Simulation summary

hydroxyl-terminated hexagonal La₂O₃(0001) with a surface OH density of 10.0 nm⁻², surface O atom (bonded to H and 2 La, and to Al of the adsorbate; donating an H bond to O; 0.1 Å above the adsorbate-free surface's top heavy atom) beside the adsorbed product of the step O-AlMe2* + H2O → O-AlMe(OH)* + CH4 (earlier: AlMe3 monomer binds at O-H and loses Me as CH4), θ = 0.83 nm⁻² | r2SCAN ΔSCF on r2SCAN+rVV10 geometries (remark: its lab check passed, but had no case like this; one of several forms of this termination; the surface is metastable, as it has a lower form; the substrate's O line converged slowly; the product may have lower forms) | initial-state part of the O 1s shift (relative to the substrate's own line) 1.63 eV
4H-SiC (P63mc), Tc on Si's site, 4H polytype, charge 0, spin 1/2, on the quasi-cubic site of Si, about C1 symmetry, nucleus: Tc with 4 C at 1.97 to 2.04 Å, part of the defect and with the most spin | DD-PBE0 on HSE06 geometries (remark: not checked against measurements) | quadrupole coupling eQVzz/h of ⁹⁹Tc -36.9 MHz
baddeleyite-type HfO₂, nitrogen–nitrogen complex (N_O–N_O), 3-fold Hf-coordinated O site (mean distance 2.08 Å) and 3-fold Hf-coordinated O site (mean distance 2.08 Å), total magnetic moment 1 μB for q = +3 and 2 μB for q = +2, metastable configuration for q = +3 | HISS (remark: it has rearranged away from the named sites; the spin is unsure; the host also self-traps holes; such values missed their lab check) | vertical emission energy if radiative (hole capture at charge +2) 0.90 eV | vertical photoionization energy (hole release from charge +3) 3.88 eV
conversion of adsorbed 1,3-cyclohexadiene into cyclo[CH₂CHCHCHCHCH]* and H* on Ir(111) precovered with 2.9 PF₃/nm², 1.03 nm² cell, chd: 1,3-cyclohexadiene | harmonic transition-state theory on r2SCAN+rVV10//rev-vdW-DF2 (remark: the same calculation in rev-vdW-DF2 missed its lab check on clean surfaces' barriers; any barrier to entering the layer is left out; may be too fast, as any rise to the separated fragments isn't counted) | log10 of the reaction probability per collision from the gas (300 °C, if the layer doesn't block it) 0.0
bixbyite In₂O₃ (Ia3̄), oxygen–silicon complex (Oᵢ–Si_In), charge +1, C1 symmetry, local vibrational mode: the 3rd highest of 5 found about its light atoms, mainly a stretch of O-Si | DFT (r2SCAN) (remark: its lab check passed, but had no case like this) | isotope shift of the harmonic wavenumber (³⁰Si in place of ²⁸Si at the defect's Si) -8.4 cm-1 | isotope shift of the harmonic wavenumber (¹⁸O in place of ¹⁶O at the defect's O) -2.1 cm-1 | isotope shift of the harmonic wavenumber (¹⁸O in place of ¹⁶O at an O 1.72 Å from the defect's Si) -13.3 cm-1
V_O–2F complex near the interface of a-HfO₂ on a-Al₂O₃, 0.1 Å deep in a-Al₂O₃, measured from interface 1 | DFT (r2SCAN) (remark: one site in one model; the defect moves or rebonds away from this site; a lower structure may be missing; includes a wider rearrangement of the stack; its depth differs with its charge; not checked against measurements) | passivation reaction energy (negative if exothermic) exchanging atoms with F2 molecules (Fermi level at mid-gap of amorphous HfO2) -8.27 eV | passivation reaction energy (negative if exothermic) from 2 HF, releasing H2 (Fermi level at mid-gap of amorphous HfO2) -2.64 eV
amorphous indium gallium zinc oxide with an atomic ratio of In:Ga:Zn = 2:1:1, O atom (neighbours Ga at 1.93 Å (which has 5 O), Zn at 1.98 Å (4 O), In at 2.25 Å (5 O), In at 2.37 Å (5 O); 2.55 Å from the defect) at an O vacancy (charge 0; the missing O was bonded to 1 In, 1 Ga and 1 Zn; nearest metals Ga at 1.4 Å, In at 1.8 Å, Zn at 2.0 Å, In at 3.6 Å and In at 3.8 Å), broadened by 1 eV, energy scale aligned to the experimental peak of ZnO | LAK with a full core hole on r2SCAN geometries (remark: not checked against measurements; a learned potential made the glass) | peak cross-section of the O K-edge absorption (1st of 4 peaks) 0.95 Mb | peak cross-section of the O K-edge absorption (2nd of 4 peaks) 0.81 Mb | peak cross-section of the O K-edge absorption (3rd of 4 peaks) 0.54 Mb | peak cross-section of the O K-edge absorption (4th of 4 peaks) 0.49 Mb
Ru(0001) with no preadsorbed species, band of the antisymmetric C-H stretch of CH2 bonded to C and three Ru (one mode per cell) at the reacting site before the step ZnEt* → Zn* + Et* (earlier: ZnEt2 dissociates at its bond to Et), A_cell = 1.0 nm² | DFT-PBEsol | mean length of the stretching bonds 1.186 Å
amorphous SiO₂ functionalized with 2.1 trimethylsilyloxy and 2.1 OH groups per nm², recoil ejection of OH from the surface, T = 0 K, supercell area 1.45 nm², one trajectory following a 8.33 eV outward normal recoil of the whole OH species, with its O atom 4.09 Å deeper than the topmost atom and 1 O–Si bond to the surface | r2SCAN molecular dynamics (remark: may be off, as the trajectory didn't conserve energy well; a learned potential made the glass) | magnetic moment within the OH's atomic spheres (at 200.13 fs) 0.58 μB | magnetic moment within the OH's atomic spheres (at 288.63 fs) 0.64 μB | magnetic moment within the OH's atomic spheres (at 366.63 fs) 0.65 μB | magnetic moment within the OH's atomic spheres (at 428.13 fs) 0.68 μB | magnetic moment within the OH's atomic spheres (at 486.63 fs) 0.69 μB | magnetic moment within the OH's atomic spheres (at 557.13 fs) 0.73 μB
dissociation of adsorbed SiBr₂CH₃ into adsorbed CH₃ and SiBr₂ on the Si-terminated Mo₅Si₃(110) surface | rev-vdW-DF2 | C-Si distance in the transition state (breaking bond) 2.18 Å | magnitude of the transition state's imaginary frequency (rigid slab) 258 cm-1 | net Bader charge on the adsorbate in the transition state -0.43 e | zero-point correction to the forward barrier -0.05 eV
m-ZrO₂, gallium–chlorine complex (Ga_Zr–Cl_O), charge 0, on the O site with 3 Zr at 2.05 to 2.16 Å, atom: Zr with 6 O at 2.06 to 2.23 Å and 1 Cl at 2.49 Å, 2.5 Å from the defect | PBEsol ΔSCF on r2SCAN geometries (remark: such values missed their lab check, which had only other elements) | core-level Zr 3d binding-energy shift (relative to the perfect crystal) 0.02 eV
IrO₂ (P4₂/mnm), vacancy-mediated migration of potassium, Ir-substitutional, in a pair with V_Ir, rich limits at Δμi = 0 or zero vacancy formation energy, whichever is reached first, without other compounds | RPBE on r2SCAN geometries (remark: the same calculation in r2SCAN missed its lab check; a structure wasn't relaxed in its final electronic state; an upper bound; diffusion in real samples may be far faster) | activation energy of diffusion with equilibrium vacancies (Ir-rich) 5.73 eV | activation energy of diffusion with equilibrium vacancies (O-rich) 3.90 eV
bare wurtzite ZnO(10-10), I atom (bonded to 2 Zn of the surface) of reacted SiH2I2 (split into H2ISi (on O and Zn) and I (on Zn)), coverage 0.75 per nm² | r2SCAN ΔSCF on r2SCAN+rVV10 geometries (remark: its lab check passed, but had no case like this; other products may be lower) | core-level I 3d5/2 binding energy (from the vacuum level of the adsorbate-free surface, calibrated to one measured line) 624.94 eV
hydroxylated α-Al2O3(0001), with 15.3 bridging OH per nm², reaction O-H* + V(NMe2)4 → O-V(NMe2)3* + HNMe2 (first ligand exchange), 1.37 nm² cell | r2SCAN+rVV10 (remark: this method missed its lab check on barriers) | activation barrier (from the adsorbed state) 1.18 eV | transition-state energy (relative to the separated reactants) 0.37 eV | reverse barrier (from the adsorbed products) 1.70 eV | overall barrier (largest rise from any state to a later one, desorption included) 1.18 eV
silicon monovacancy near the interface of HfO₂ with the (001) face of silicon, 3.0 Å into the Si from interface 2, the lower (001) face of Si against HfO2, at a site bonded to 4 Si, Fermi level at the VBM of Si, against Si | HISS (remark: one site in one model; a broken-symmetry spin state; not checked against measurements) | formation energy (charge 0) 3.97 eV
attack of the HO₂⁻ anion on the Si-N bond of the silicon nitride model cluster Si(NHSiH₃)(OH)₂-NHSiH₃ in aqueous solution, cleaving it with the O-O bond of the anion preserved, associative attack at 1 molar etchant, with 3 more water molecules included explicitly | ωB97M-V/SMD//B3LYP-D4 (remark: this method missed its lab check) | electronic energy of the reactant complex relative to the separated reactants -74.4 kJ/mol | electronic energy of the first transition state relative to the separated reactants (Si-O forms) -40.1 kJ/mol | electronic energy of the first intermediate relative to the separated reactants (adduct) -70.9 kJ/mol | electronic energy of the second transition state relative to the separated reactants (H transfer) -18.9 kJ/mol | electronic energy of the second intermediate relative to the separated reactants (adduct) -47.3 kJ/mol | electronic energy of the third transition state relative to the separated reactants (Si-N breaks) -40.9 kJ/mol
a shorted capacitor of polar (Pca21) HfO2 (111) between Ru(0001) electrodes, 6 cation planes thick, hcp Ru strained to fit the film, abrupt single-domain model, polarization counted from cubic fluorite, with 1/2 F added for each outermost cation at its top interface, polarized toward the top interface | PBEsol with a finer k-mesh on r2SCAN+rVV10 geometries (remark: the same calculation in HSE06 missed its lab check) | electron barrier (interface that the polarization points away from) 1.90 eV | electron barrier (interface that the polarization points toward) 1.98 eV | hole barrier (interface that the polarization points away from) 2.53 eV | hole barrier (interface that the polarization points toward) 2.45 eV
Si₂CN₄ (Aea2), phosphorus in an interstitial position (Pᵢ) | DFT (r2SCAN) (remark: the spin is unsure; a lower state may be missing) | unpaired electrons (charge +3) 0.0 | unpaired electrons (charge +2) 1 | unpaired electrons (charge +1) 0.0 | unpaired electrons (charge 0) 1 | unpaired electrons (charge -1) 0.0 | unpaired electrons (charge -2) 1
hydrolysis of the Ge-Ge bond in Ge(OH)F₂-GeH₃ (a cluster model of germanium) in aqueous solution, pure water, 3 explicit water molecules added, via the associative pathway | LC-ωPBE-D3(BJ)/SMD//B3LYP-D4 (remark: this method missed its lab check; in ωB97M-V/SMD it lies below a neighboring minimum, so is no barrier from that side) | Gibbs energy of the third transition state relative to the separated reactants (H transfer, 25 °C) 178.9 kJ/mol
fluorine incorporated in place of oxygen in an amorphous InGaZnO₄ network quenched at 270 kelvin per picosecond, where the host O had bonds of 1.84, 2.05, 2.14 and 2.18 Å to Ga, Zn, In and Zn, respectively | DFT (r2SCAN) (remark: a learned potential made the glass; not checked against measurements; one site in one model) | Fermi level, counted upwards from the conduction band minimum, at which the ion takes two electrons and parts into a neutral O vacancy and a distant ion (charge +1) 0.60 eV
amorphous indium gallium zinc oxide with an atomic ratio of In:Ga:Zn = 4:1:1, O atom (neighbours Ga at 1.91 Å (which has 5 O), Ga at 2.05 Å (4 O), In at 2.10 Å (5 O), In at 2.24 Å (6 O); 2.73 Å from the defect) at an O vacancy with one H 2.0 Å away (charge 0; as H on metal; the missing O was bonded to 3 In and 1 Zn; the metals nearest to the vacant site are In at 1.9 Å, Ga at 1.9 Å, In at 2.5 Å, In at 3.0 Å and Zn at 3.0 Å) | DFT (r2SCAN) (remark: not checked against measurements; a learned potential made the glass; the structure isn't a minimum in HSE06; it may ionize in a larger cell; this form is never the stable one in HSE06) | isotropic ¹⁷O hyperfine coupling -30.6 MHz | principal ¹⁷O hyperfine value (smallest in size) -23.3 MHz | principal ¹⁷O hyperfine value (middle in size) -23.4 MHz | principal ¹⁷O hyperfine value (largest in size) -45.1 MHz
bilayer of SnSSe (S-Sn-Se from the bottom) on GaSe midway between AbbA BaC and AbbA CbA stacking, stacking sequence read from the bottom up, capital letters denote anions, lattice-matched by strain | optB86b-vdW (remark: not checked against measurements) | electrostatic potential step (vacuum above minus below) 195.0 mV
amorphous indium gallium zinc oxide with an atomic ratio of In:Ga:Zn = 2:1:3, O atom (bonded to 2 In, 1 Ga and 1 Zn; 2.84 Å from the defect) at an O vacancy holding one H (charge -1; as H on metal; the missing O was bonded to 3 In; nearest metals In at 2.1 Å, In at 2.6 Å, In at 2.6 Å, Ga at 2.6 Å and Ga at 3.1 Å) | DFT (r2SCAN) (remark: not checked against measurements; a learned potential made the glass; the structure isn't a minimum in HSE06; it may ionize in a larger cell; metals trap two of the electrons, and in HSE06 such forms are almost never as stable as charge +1; without the cell's charged background, about 0.2 eV higher per unit of positive charge; with the core hole its sign may differ) | initial-state O 1s binding-energy shift (relative to its element's mean in the defect-free film) -0.26 eV | initial-state O 1s binding-energy shift (relative to the same atom without the defect) -0.01 eV
amorphous In-Zn oxide (In:Zn = 1:1), O atom (of a hydroxyl; neighbours Zn at 2.08 Å (which has 4 O), In at 2.25 Å (5 O), In at 2.39 Å (6 O); H at 1.002 Å; 1.0 Å from the defect) at interstitial H (charge -1; as a hydroxyl; nearest metals In at 2.6 Å, Zn at 2.6 Å, In at 2.6 Å, In at 2.9 Å and Zn at 2.9 Å) | HSE06 on r2SCAN geometries (remark: such values missed their lab check; a learned potential made the glass; metals trap two of the electrons, and in HSE06 such forms are almost never as stable as charge +1; includes a lasting rearrangement of the glass) | quadrupole coupling C_Q of ¹⁷O -4.09 MHz | field-gradient asymmetry η 0.70
Si on C's site near the interface of nitrided SiO2 on the polar faces of 4H-SiC, 3.1 Å into the 4H-SiC from interface 2, the C face, (000-1), of 4H-SiC against nitrided SiO2, at a site bonded to 4 Si | hybrid DFT (HSE06) (remark: one site in one model; includes a wider rearrangement of the stack; not converged with the cell's size; this method missed its lab check) | transition level above valence band of 4H-SiC (+4/+1) 0.27 eV | transition level below conduction band of 4H-SiC (+4/+1) 2.86 eV | transition level above valence band of amorphous SiO2 (+4/+1) 2.57 eV | transition level below conduction band of amorphous SiO2 (+4/+1) 4.90 eV
Ga-Zn-O in the amorphous phase (Ga:Zn at. ratio 1:1), O atom (bonded to 3 Ga; 3.37 Å from the defect) at interstitial H (charge +1; as a hydroxyl; nearest metals Zn at 2.5 Å, Ga at 2.5 Å, Ga at 2.5 Å, Ga at 2.6 Å and Zn at 2.8 Å) | DFT (r2SCAN) (remark: such values missed their lab check; a learned potential made the glass; includes a lasting rearrangement of the glass) | quadrupole coupling C_Q of ¹⁷O 6.28 MHz | field-gradient asymmetry η 0.23
GaN(0001) with 0.75 ML Cl (three per four top-layer Ga atoms), one impact of a neutral 50 eV Ar atom, incident normally, aim point 0.1 Å from the uppermost atom, Cl, path passing Cl 2.1 Å above the top at 0.13 Å and Ga at the top at 0.40 Å, slab at 0 K, at the instant the projectile feels the largest force | r2SCAN molecular dynamics (remark: one trajectory, not a mean) | force on the projectile 75.6 eV/Å | distance from the projectile to the nearest Cl atom 1.35 Å | depth of the projectile (below the host's highest atom, negative above it) -3.21 Å | kinetic energy of the projectile 13.02 eV
BN (F4̄3m), (100)-oriented surface, N atom 0.85 Å below the topmost atom on the B-terminated face of a relaxed 18.0 Å thick (1×1) slab, opposite face N-terminated, cleaved between planes 0.90 Å apart | DFT (r2SCAN) (remark: may depend on the slab's thickness) | outward displacement from the bulk site 0.01 Å | lateral displacement from the bulk site 0.00 Å | Bader charge -2.36 e | shortest N-B distance 1.531 Å | atomic magnetic moment 0.03 μB
MFM capacitor at 0 V (ferroelectric: Pca21 Hf₀.₅Zr₀.₅O₂ (111), both electrodes: Rh (111)), 6 cation planes thick, ordered alloy, fcc Rh strained to fit the film, abrupt single-domain model, polarization counted from cubic fluorite, with 1/2 H added for each outermost cation at its top interface, at the top electrode | RPBE on r2SCAN+rVV10 geometries (remark: the same calculation in r2SCAN+rVV10 missed its lab check; includes any change in the interface's bonding) | change in the electron barrier on polarization switching (pointing away from the electrode minus toward it) 0.00 eV
aqueous GaF₂(H₂O)-OGa(OH)₂(H₂O) + HF₂⁻ reaction (Ga–O cleavage, Ga₂O₃ cluster model), extra explicit waters: 3, etchant: 1 M, path: new group binds to the metal first | PBE0-D3(BJ)/SMD//B3LYP-D4 (remark: this method missed its lab check; the metal has fewer neighbors than in many solids, so may react far more easily than its film; the metal may hold too few waters; ωB97M-V's barriers on metals are below measured ones; forms with a further bridge, which can be much lower, were left out) | Gibbs energy barrier at 25 °C (largest rise from the reactants or any minimum reached first) 24.0 kJ/mol | log10 of the Eyring rate per bond in s⁻¹ (25 °C, 1 mol/L of etchant) 8.6
Ga-Zn-O in the amorphous phase (Ga:Zn at. ratio 2:1), O atom (bonded to 2 Ga and 1 Zn; 3.54 Å from the defect) at an O vacancy holding one H (charge +1; as H on metal; the missing O was bonded to 2 Ga and 1 Zn; nearest metals Ga at 1.7 Å, Zn at 3.0 Å, Ga at 3.0 Å, Ga at 3.2 Å and Ga at 3.5 Å) | DFT (r2SCAN) (remark: such values missed their lab check; a learned potential made the glass; includes a lasting rearrangement of the glass) | quadrupole coupling C_Q of ¹⁷O 5.35 MHz | field-gradient asymmetry η 0.45
Ru₂Al₃ (I4/mmm), substitutional copper on the ruthenium site (Cu_Ru) | optB86b-vdW on r2SCAN geometries (remark: not checked against measurements) | solution energy (against bulk Cu and bulk Ru) 1.13 eV